* Cu₂InGaSe₂Te₂ (C2, #5): SevenNet-l3i5 (machine-learned potential) incompressibility 52 GPa
* Mo₃Pt₂Cu₃ (R32, #155): MACE-MPA-0 (machine-learned potential) incompressibility 240 GPa
* La₄Al₂O (I4/mmm, #139): MACE-MPA-0 (machine-learned potential) incompressibility 50 GPa
* V4GaC2As (P-6m2): PET-OMat-S (machine-learned potential) incompressibility 173 GPa
* Mn₂Fe₂Co₃ (R3m, #160): MEAM (force field) incompressibility 182 GPa
* ScAgCr₂O₈ (I-4m2, #119): MACE-MPA-0 (machine-learned potential) incompressibility 88 GPa
* CaCoGe (C2/m, #12), pressurized to 6 GPa: HSE06 hybrid DFT incompressibility 73 GPa
* RbPrCdSe₃ (Cmcm, #63): MACE-MPA-0 (machine-learned potential) incompressibility 19 GPa
* Pb₃Cd₂Se₂Te₃ (R3m, #160): PET-OMat-S (machine-learned potential) incompressibility 44 GPa
* W3GaC2 (P63/mmc): DFT (PBEsol) incompressibility 260 GPa
* InTe (Fm-3m): DFT (PBEsol) incompressibility 50 GPa; vs expt.: bulk modulus 69.7 GPa (6-coordinate)
* bismuth dioxide (I4₁/amd, #141): r2SCAN meta-GGA incompressibility 114 GPa